{"formula": "Rb₂SrCl₄", "sg": "C2", "xc": "DFT (r2SCAN)", "total magnetic moment per atom [Bohr magnetons per atom]": 0.00}
{"formula": "pyrochlore Lu₂Ge₂O₇", "sg": "Fd3̄m", "xc": "DFT-LDA", "total magnetic moment per atom [Bohr magnetons per atom]": 0.00}
{"formula": "Sr₂MnFeO₆", "sg": "Fm3̄m", "xc": "DFT (r2SCAN)", "total magnetic moment per atom [Bohr magnetons per atom]": 0.70}
{"formula": "AcI₂", "sg": "P3̄m1", "xc": "r2SCAN+rVV10", "remark": "the magnetic order is undecided", "total magnetic moment per atom [Bohr magnetons per atom]": 0.14}
{"formula": "La₂Ru₂Al₃", "sg": "I2₁3", "xc": "DFT (r2SCAN)", "total magnetic moment per atom [Bohr magnetons per atom]": 0.00}
{"formula": "CsGaSe₂-mC16", "xc": "r2SCAN+rVV10", "total magnetic moment per atom [Bohr magnetons per atom]": 0.00}
{"formula": "C15 Laves phase BaPt₂", "xc": "DFT (PBE)", "total magnetic moment per atom [Bohr magnetons per atom]": 0.00}
{"formula": "GeTe", "sg": "R-3m", "xc": "r2SCAN+rVV10", "total magnetic moment per atom [Bohr magnetons per atom]": 0.00}
{"formula": "KAsO₂", "sg": "Pbcm", "xc": "r2SCAN+rVV10", "total magnetic moment per atom [Bohr magnetons per atom]": 0.00}
{"formula": "GaO(OH)", "sg": "Cmc21", "xc": "DFT (r2SCAN)", "total magnetic moment per atom [Bohr magnetons per atom]": 0.00}
{"formula": "CaPbTeO6", "sg": "P312", "xc": "r2SCAN+rVV10", "total magnetic moment per atom [Bohr magnetons per atom]": 0.00}
{"formula": "HgCd2Cl6", "sg": "C2/m", "xc": "r2SCAN+D4", "total magnetic moment per atom [Bohr magnetons per atom]": 0.00}